## cadmium iodide (R-3m), isolated sheet, 3 ML
r2SCAN+rVV10 results
calculated VBM–CBM gap: 2.70 eV
experimental value: bulk CdI2 (phase not stated): band gap 3.5 eV

## Hg4ZnTe5(11-20) surface (R3m), thickness t = 6.8 Å
PBEsol results
IP: 4.97 eV

## AsI3, sheet
PBEsol results
electron affinity χ: 3.91 eV

## Ni4GeSi3 (Pm)
r2SCAN results
remark: doubtful: it includes the strain energy of another functional's geometry
E_f: -0.42 eV atom⁻¹

## SiGe(11-20) surface (P3m1), d_slab = 5.9 Å, hydrogen termination
PBEsol results
electron affinity χ: 3.27 eV

## C40 niobium disilicide(0001) surface (P6222), thickness t = 8.8 Å
PBE results
work function: 4.08 eV
experimental value: NbSi2 (P6222): work function 4.34 eV

## 2H-ScCuO2(11-20) surface, thickness t = 8.1 Å
r2SCAN+D3(BJ) results
surface energy per unit area: 1.44 J/m2

## Cs2AgBiI5Br (I4mm)
PBEsol results
remark: doubtful: the cell and its end members may not have kept one structure
mixing energy relative to Cs2AgBiBr6 and Cs2AgBiI6 in the Fm-3m structure: 3.867 meV/atom